DFT results

compound & symmetry & system & method & remark & result \\
\hline
amorphous indium gallium zinc oxide with an atomic ratio of In:Ga:Zn = 2:1:1 & - & Zn atom (bonded to 4 O at 1.91 to 2.03 Å), non-defective cell, melt-quench realization 2 & r²SCAN & such values missed their lab check; a learned potential made the glass & C_Q (e²qQ/h) of ⁶⁷Zn 24.3 MHz; EFG asymmetry parameter η 0.64 \\
an O vacancy near the interface of Al2O3 on 4H-SiC(0001) & - & 5.3 Å into the amorphous Al2O3 from interface 2, the C face, (000-1), of 4H-SiC against Al2O3, at a site bonded to 3 Al, Fermi level at the VBM of 4H-SiC, against O2 molecules & HSE & one site in one model; not converged with the cell's size; not checked against measurements & formation energy (q = 0) 6.47 eV \\
Si$_2$N$_2$O glass & - & reaction Si-O + HBr → Si-Br + H-O of one molecule with one Si-O bond, for one representative 1.63 Å Si–O bond, attacked Si coordinated by 2 O and 2 N, leaving O by 2 Si, Si–O–Si angle 135° & PBE0-D3(BJ) on r²SCAN+rVV10 geometries & a learned potential made the glass; the highest of 2 saddles & theoretical supercell bandgap at the Γ point in the transition state 5.12 eV \\
a single Mo adatom at a close-packed step, with Ag in every second site of its edge, of Mo(110) & - & - & GGA-PBEsol & the adatom is metastable, as it's lower once it enters or rearranges the surface; the added element's arrangement is assumed & E$_{step}$ − E$_{terrace}$ (adatom at the lower step edge) -0.715 eV \\
calcium subnitride & R$\bar{3}$m, rhombohedral & relaxed using the r2SCAN functional & r²SCAN + Boltzmann transport with a constant mean free path & not checked against measurements; without dispersion, so weakly bound layers or chains may lie too far apart & transverse orbital magnetoresistance Δρ/ρ at Bλ = 100 T nm (averaged over three axes) 0.16 %; transverse orbital magnetoresistance Δρ/ρ at Bλ = 1000 T nm (averaged over three axes) 13 %; longitudinal orbital MR (three-axis average, field × mean free path = 100 T nm) 0.084 %; longitudinal orbital MR (three-axis average, field × mean free path = 1000 T nm) 6.5 % \\
O vacancy near the interface of Al$_2$O$_3$ on cation-terminated In$_{0.5}$Ga$_{0.5}$As(001) & - & 0.8 Å into the amorphous Al2O3 from interface 2, the lower cation-terminated (001) face of In0.5Ga0.5As against Al2O3, at a site bonded to 1 Al + 1 Ga + 1 In & HSE & one site in one model; one charge is only metastable; includes a wider rearrangement of the stack; this method missed its lab check & +1/0 trap level above the In$_{0.5}$Ga$_{0.5}$As valence band edge -0.25 eV; E$_C$ − E$_t$ (+1/0, In$_{0.5}$Ga$_{0.5}$As) 0.77 eV; (+1/0) charge transition level above the VBM of amorphous Al$_2$O$_3$ 1.71 eV; separation between the amorphous Al$_2$O$_3$ conduction-band edge and the +1/0 trap level, E$_C$ − E$_t$ 3.72 eV; 0/-1 trap level above the In$_{0.5}$Ga$_{0.5}$As valence band edge 0.99 eV; E$_C$ − E$_t$ (0/-1, In$_{0.5}$Ga$_{0.5}$As) -0.47 eV \\
β-Si3N4(0001) with 6.0 NH2 and 6.0 NH per nm² & - & band of the N-H stretch of hydrogen-bonded NH2 bonded to Hf and Si (one mode per cell) at the reacting site after the step N-HfCl3* + NH3 → N-HfCl2(NH2)* + HCl (earlier: HfCl4 binds at N-H and loses Cl as HCl), 1.5 nm² cell & GGA-PBEsol & not checked against measurements; the product may have lower forms & per-cell infrared absorption intensity for light polarized normal to the surface 25 km/mol \\
the product complex of the gas-phase ligand exchange ZrF4 + AlCl3 → ZrClF3 + AlCl2F & - & singlet & r²SCAN-D4//ωB97X-D3(BJ) & not checked against measurements & relative enthalpy ΔH at 298 K (isolated reactants taken as zero) -151.6 kJ/mol \\
reaction TiCpCl3* + H* → TiCl3* + CpH* on Si-terminated C54-TiSi2(111) & - & - & optB88-vdW//rev-vdW-DF2 & the same calculation in rev-vdW-DF2 missed its lab check; the path may rise further; only an estimate, as no saddle converged & activation energy E$_a$ (reference: reactants adsorbed separately) 2.05 eV \\
the aqueous reaction Si(OH)(NH2)2(NHSiH3) + H2SO4 → SiH3(NH2) + Si(OH)(NH2)2(OS(O)2(OH)) & - & undissociated molecules at 1 mol/L in pure water, no explicit solvent & ωB97M-V/SMD//B3LYP-D4 & checked against only a few measurements & change in Gibbs energy on reaction at 25 °C -102.1 kJ/mol; electronic reaction energy ΔE -108.8 kJ/mol \\
free-standing (110) slab of polar orthorhombic (Pca21) ZrO$_2$ with 8 cation layers & - & c-axis polarization, NH-for-O substitution on both sides of the slab (3 per side, cell area 37 Å²) & r²SCAN+rVV10 & not checked against measurements; sensitive to the arrangement of H & interlayer spacing between cation layers 1 and 2 (numbered from the surface with the higher vacuum level) 1.570 Å; interlayer spacing between cation layers 2 and 3 (numbered from the surface with the higher vacuum level) 2.020 Å; interlayer spacing between cation layers 3 and 4 (numbered from the surface with the higher vacuum level) 1.650 Å; interlayer spacing between cation layers 4 and 5 (numbered from the surface with the higher vacuum level) 2.015 Å; interlayer spacing between cation layers 5 and 6 (numbered from the surface with the higher vacuum level) 1.654 Å; interlayer spacing between cation layers 6 and 7 (numbered from the surface with the higher vacuum level) 2.004 Å \\
clean W(110) surface & - & reaction Hf(NMe2)4 → C8H23HfN4* + H* (by C-H scission; Hf(NMe2)4 = tetrakis(dimethylamido)hafnium) at a full inhibitor layer of 1-hexyne (bound by BuCCH → C6H9* + ½ H2; 5.4 per nm²), less one molecule per cell,, slab cell with a surface area of 1.48 nm² & r²SCAN+rVV10 & not checked against measurements; a product has no bond to the surface, and might desorb & reaction energy before product desorption, relative to the separated reactants 0.13 eV \\